Computed values

- BaPbNb2N2O4 [I4mm]: hybrid DFT (HSE06) calculated band-gap energy 2.30 eV
- Sc3Al2N5 [R-3m], under biaxial strain of +1% in the (0001) plane: DFT (r2SCAN) lowest zone-centre optic mode frequency (negative when imaginary) 121.7 cm⁻¹
- In4HfO8 [C2/m]: r2SCAN+D3(BJ) calculated band-gap energy 2.27 eV
- NiCuAg3 [Cm]: DFT-PBEsol lowest zone-centre optic mode frequency (negative when imaginary) 106.8 cm⁻¹
- CdAl4N4Te [R3m]: optB86b-vdW calculated band-gap energy 0.00 eV
- tetragonal BaO2 [I4/mmm], under uniaxial strain of +1.5% in the [001] direction, other dimensions fixed: DFT-PBEsol static ε_r 17.0; vs measured: unstrained BaO2 (C11, I4/mmm): static permittivity = 10.7 (at 2 MHz)
- Na3AlAsP [C2/m]: DFT-PBEsol calculated band-gap energy 1.14 eV
- HfTi3N2 [Amm2]: DFT-PBEsol lowest zone-centre optic mode frequency (negative when imaginary) 65.85 cm⁻¹